Simulation summary

* diffusion of the Ti vacancy along the (011) twin boundary in C54 TiSi2, with a the shortest axis and c the longest: r²SCAN (remark: not checked against measurements) defect segregation energy with respect to bulk TiSi₂ (negative = bound) -0.45 eV
* diffusion of the Ti vacancy along the coincidence interface of C54 TiSi2(001) with bcc Ta(110), matched at 6:15 surface cells, rotated by 10.7°, Ta strained by 1.6% and 0.2%, with a the shortest axis and c the longest: r²SCAN (remark: this method missed its lab check; an idealized interface) defect segregation energy with respect to bulk TiSi₂ (negative = bound) -2.38 eV